DFT results

formula & method & remark & log10 of the prefactor for crossing the barrier through the sheet in s⁻¹, from where it lands, 25 °C & log10 of the prefactor for crossing the barrier through the sheet in s⁻¹, from where it lands, 400 °C \\
\hline
individual F atom on a suspended, defect-free hexagonal bilayer SiO$_{2}$ membrane & transition-state theory on r²SCAN+rVV10 & not checked against measurements; a lower path may be missing; probably too high, as another way lies lower; the top is that of leaving the landing site, not of the opening itself; rough, by a factor of ten or more; no tunnelling & 12.9 & 12.8 \\